Simulation summary

Within PBEsol, titanium gold arsenide (Ti₆AuAs₂) (P6̄2m) is found to have a V/N of 16.1 A^3/atom.
Within HSE06, a neutral P vacancy (V_P) in cesium silver phosphide (Cs₃Ag₃P₂) (R3̄m) (periodic cell with 32 atoms) is found to have a theoretical largest gap near EF of 1.534 eV and a theoretical electronic gap between occupied and empty levels of 0.000 eV.
A slab model of the (101̄1) surface of aluminum phosphide (AlP₃) (slab thickness of about 10 Å) was studied in BEEF-vdW, where its electron affinity (EA) equals 4.22 eV.
Within r2SCAN+rVV10, Sn2Te (P21/m) is found to have a theoretical band gap of 0.00 eV.
Within TM, a neutral Nb vacancy (Vac_Nb) (next to 8 Nb) in Nb₃V intermetallic (Fm3̄m) (32-site supercell, μ_V at the V-rich limit) (remark: doubtful: it includes the strain energy of another functional's geometry) is found to have a defect formation energy of 1.93 eV.
Within r2SCAN, Ag incorporated on the W sublattice (Ag_W) in triclinic CuO₄W (sublattice concentration 1/4) (remark: not the ground state) is found to have a maximum site-projected spin moment of 0.852 μB.
Cu incorporated on the Pd sublattice (Cu_Pd) in IPdTe (P4₂/mmc) (sublattice concentration 1/8) was studied in OFR2 (remark: doubtful: it includes the strain energy of another functional's geometry), where its substitution energy E_sub equals 0.88 eV.
Within r2SCAN, a neutral O self-interstitial (Oᵢ) in CuIO₆Sr (P312) (27-atom supercell, referenced to the pure elements) (remark: doubtful: two programs disagree under PBEsol) is found to have a defect formation energy of 1.54 eV.
Within r2SCAN, ThCr2Si2-type As₂BaRu₂ (I4/mmm) is found to have a V/N of 21.5 A^3/atom.
The (001) surface of barium magnesium oxide (BaMgO₂) (Pnma) (d_slab = 12.0 Å) was studied in MS0, where its IP equals 4.90 eV.
Ga incorporated on the Sn sublattice (Ga_Sn) in strontium indium tin oxide (SrIn₂SnO₆) (R3) (sublattice concentration 1/4) was studied in M05-2X, where its theoretical electronic gap between occupied and empty levels equals 3.287 eV, its net spin magnetic moment per cell equals 1 μB and its maximum site-projected spin moment equals 0.278 μB.
Within PET-OMat-S (machine-learned potential), the (110) surface of Ti₂MoMn₃ intermetallic (P4/mmm) (d_slab = 6.2 Å) is found to have a surface energy σ of 2.54 J/m2.